Calculated properties

gaseous TaO2, name: tantalum dioxide / ωB97M-V without VV10//ωB97X-D3(BJ) / magnitude of the dipole moment 5.62 D
pair of neutral Ni and I atoms in vacuum, lowest state found, a positive value means I is the positive end of the dipole / scalar-relativistic r2SCAN / dipole moment at a separation of 0.3 Å -1.66 D / dipole moment at a separation of 0.35 Å 0.02 D / dipole moment at a separation of 0.4 Å -1.09 D / dipole moment at a separation of 0.45 Å -0.30 D / dipole moment at a separation of 0.5 Å -0.55 D / dipole moment at a separation of 0.6 Å -0.96 D
pair of neutral C and Cs atoms in vacuum, lowest state found, a positive value means Cs is the positive end of the dipole / scalar-relativistic r2SCAN / dipole moment at a separation of 1.6 Å 5.38 D / dipole moment at a separation of 1.8 Å 5.69 D / dipole moment at a separation of 2 Å 4.62 D / dipole moment at a separation of 2.2 Å 5.78 D
gaseous SH(OEt), name: ethoxohydridosulfur / ωB97M-V without VV10//ωB97X-D3(BJ) / magnitude of the dipole moment 1.74 D
pair of neutral Ge and Cs atoms in vacuum, lowest state found, a positive value means Cs is the positive end of the dipole / scalar-relativistic r2SCAN / dipole moment at a separation of 0.3 Å -1.66 D / dipole moment at a separation of 0.35 Å 0.81 D / dipole moment at a separation of 0.4 Å -0.46 D / dipole moment at a separation of 0.45 Å -1.36 D / dipole moment at a separation of 0.5 Å -2.42 D / dipole moment at a separation of 0.6 Å 2.03 D
pair of neutral Ar and Br atoms in vacuum, lowest state found, a positive value means Br is the positive end of the dipole / scalar-relativistic r2SCAN / dipole moment at a separation of 3 Å -0.61 D
gaseous AlF3(CO), name: carbonyltrifluoroaluminium / ωB97M-V without VV10//ωB97X-D3(BJ) / magnitude of the dipole moment 3.30 D
gaseous HfH(NMe2)2, name: bis(dimethylamido)hydridohafnium / ωB97M-V without VV10//ωB97X-D3(BJ) / magnitude of the dipole moment 1.83 D
gaseous PhNHMe, name: N-methylaniline / ωB97M-V without VV10//ωB97X-D3(BJ) / magnitude of the dipole moment 1.71 D / mean static electronic polarizability ⟨α⟩ 14.1 Å³
gaseous TaC13H31O5, the monomer of Ta2(OiPr)8(OMe)2, from the crystal with space group P-1, 1 formula unit per primitive cell / rev-vdW-DF2 / net dipole moment 0.71 D / lowest normal-mode frequency (harmonic) 2 cm^-1
gaseous MoBr2(CO)3, name: dibromotricarbonylmolybdenum / ωB97M-V without VV10//ωB97X-D3(BJ) (remark: a ground state's spin is unsure) / magnitude of the dipole moment 1.34 D
gaseous ClF3, name: chlorine trifluoride / ωB97M-V without VV10//ωB97X-D3(BJ) / magnitude of the dipole moment 0.64 D
pair of neutral Zn and Sb atoms in vacuum, lowest state found, a positive value means Sb is the positive end of the dipole / scalar-relativistic r2SCAN / dipole moment at a separation of 1.3 Å -0.39 D / dipole moment at a separation of 1.4 Å -0.76 D / dipole moment at a separation of 1.5 Å -1.09 D / dipole moment at a separation of 1.6 Å -1.38 D / dipole moment at a separation of 1.8 Å -1.88 D / dipole moment at a separation of 2 Å -2.26 D
gaseous PdMe2(PMe3)2 / PBE0-D3(BJ) / magnitude of the dipole moment 5.38 D / HOMO eigenvalue -5.55 eV / calculated HOMO-LUMO separation 5.15 eV / zero-point correction 793.1 kJ mol⁻¹ / standard-state entropy at 298 K 590 J/(mol K) / harmonic frequency of the mode with the highest IR intensity 958 cm^-1
pair of neutral Cr and I atoms in vacuum, lowest state found, a positive value means I is the positive end of the dipole / scalar-relativistic r2SCAN / dipole moment at a separation of 2.2 Å -3.69 D
gaseous InMe2(iPr), name: isopropyldimethylindium / ωB97M-V without VV10//ωB97X-D3(BJ) / magnitude of the dipole moment 0.22 D
pair of neutral He and Rb atoms in vacuum, lowest state found, a positive value means Rb is the positive end of the dipole / scalar-relativistic r2SCAN / dipole moment at a separation of 2.2 Å -1.96 D / dipole moment at a separation of 2.4 Å -1.99 D / dipole moment at a separation of 2.6 Å -1.91 D / dipole moment at a separation of 2.8 Å -1.77 D / dipole moment at a separation of 3 Å -1.59 D / dipole moment at a separation of 3.25 Å -1.35 D
pair of neutral Na and Mg atoms in vacuum, lowest state found, a positive value means Mg is the positive end of the dipole / scalar-relativistic r2SCAN / dipole moment at a separation of 1.4 Å -2.36 D / dipole moment at a separation of 1.5 Å -2.47 D / dipole moment at a separation of 1.6 Å -2.58 D / dipole moment at a separation of 1.8 Å -0.32 D / dipole moment at a separation of 2 Å -0.61 D / dipole moment at a separation of 2.2 Å -0.92 D
gaseous ZnEt, name: ethylzinc / ωB97M-V without VV10//ωB97X-D3(BJ) / magnitude of the dipole moment 0.44 D
gaseous SeCl(OMe) / PBE0-D3(BJ) / magnitude of the dipole moment 1.85 D / HOMO eigenvalue -6.70 eV / calculated HOMO-LUMO separation 4.71 eV / zero-point correction 113.7 kJ mol⁻¹ / standard-state entropy at 298 K 333 J/(mol K) / harmonic frequency of the mode with the highest IR intensity 1055 cm^-1
gaseous W(C6H6)2 / PBE0-D3(BJ) / μ_D 0.01 D / energy of the highest occupied molecular orbital (HOMO) -3.87 eV / calculated HOMO/LUMO gap, ΔE(H-L) 3.20 eV / vibrational zero-point energy 533.7 kJ mol⁻¹ / S_m° (T = 298 K) 396 J/(mol K)
gaseous ReO3(OMe) / PBE0-D3(BJ) / magnitude of the dipole moment 4.14 D / HOMO eigenvalue -9.52 eV / calculated HOMO-LUMO separation 6.84 eV / zero-point correction 136.7 kJ mol⁻¹ / standard-state entropy at 298 K 365 J/(mol K) / harmonic frequency of the mode with the highest IR intensity 1023 cm^-1
pair of neutral Ne and Na atoms in vacuum, lowest state found, a positive value means Na is the positive end of the dipole / scalar-relativistic r2SCAN / dipole moment at a separation of 1.4 Å -1.92 D / dipole moment at a separation of 1.5 Å -1.98 D / dipole moment at a separation of 1.6 Å -2.01 D / dipole moment at a separation of 1.8 Å -1.98 D / dipole moment at a separation of 2 Å -1.85 D / dipole moment at a separation of 2.2 Å -1.66 D
pair of neutral O and Ba atoms in vacuum, lowest state found, a positive value means Ba is the positive end of the dipole / scalar-relativistic r2SCAN / dipole moment at a separation of 0.2 Å 3.21 D / dipole moment at a separation of 0.25 Å 2.48 D / dipole moment at a separation of 0.3 Å 4.05 D / dipole moment at a separation of 0.35 Å 2.64 D / dipole moment at a separation of 0.4 Å -0.58 D / dipole moment at a separation of 0.45 Å 0.46 D
pair of neutral I and Xe atoms in vacuum, lowest state found, a positive value means Xe is the positive end of the dipole / scalar-relativistic r2SCAN / dipole moment at a separation of 1.4 Å 0.93 D / dipole moment at a separation of 1.5 Å 0.23 D / dipole moment at a separation of 1.6 Å 0.33 D / dipole moment at a separation of 1.8 Å 0.35 D / dipole moment at a separation of 2 Å 1.00 D / dipole moment at a separation of 2.2 Å 1.84 D
gaseous GaH3(thf), thf: tetrahydrofuran / PBE0-D3(BJ) / magnitude of the dipole moment 4.78 D / HOMO eigenvalue -7.52 eV / calculated HOMO-LUMO separation 7.10 eV / zero-point correction 366.6 kJ mol⁻¹ / standard-state entropy at 298 K 385 J/(mol K) / harmonic frequency of the mode with the highest IR intensity 752 cm^-1
an isolated pair of neutral Kr and Tl atoms, lowest electronic state found, positive if the Tl end is positive / scalar-relativistic r2SCAN / dipole moment at a separation of 2.4 Å -2.62 D / dipole moment at a separation of 2.6 Å -2.02 D / dipole moment at a separation of 2.8 Å -1.51 D / dipole moment at a separation of 3 Å -1.11 D / dipole moment at a separation of 3.25 Å -0.75 D / dipole moment at a separation of 3.5 Å -0.49 D
gaseous Ga(SiF3)F2 / ωB97X-D3(BJ) / permanent electric dipole moment (μ) 1.43 D
gaseous Sn(iPr)(NMe2)3 / PBE0-D3(BJ) / magnitude of the dipole moment 1.28 D / HOMO eigenvalue -5.60 eV / calculated HOMO-LUMO separation 5.30 eV / zero-point correction 886.8 kJ mol⁻¹ / standard-state entropy at 298 K 611 J/(mol K) / harmonic frequency of the mode with the highest IR intensity 2944 cm^-1
gaseous Zr(hmds)(C5H5)Cl2, from the crystal with space group P-1, 2 formula units per primitive cell, hypothetical packing copied from the Ti analogue / rev-vdW-DF2 / net dipole moment 3.45 D / Zr-Cl bond length (avg.) 2.388 angstrom / Zr-N bond length (avg.) 2.052 angstrom / Zr-C bond length (avg.) 2.538 angstrom
gaseous SnHI2, name: hydridodiiodotin / ωB97M-V without VV10//ωB97X-D3(BJ) / magnitude of the dipole moment 1.64 D
pair of neutral Y and Cs atoms in vacuum, lowest state found, a positive value means Cs is the positive end of the dipole / scalar-relativistic r2SCAN / dipole moment at a separation of 1.4 Å 0.05 D / dipole moment at a separation of 1.5 Å -0.21 D / dipole moment at a separation of 1.6 Å 0.10 D / dipole moment at a separation of 1.8 Å 0.79 D / dipole moment at a separation of 2 Å 1.63 D / dipole moment at a separation of 2.2 Å 2.57 D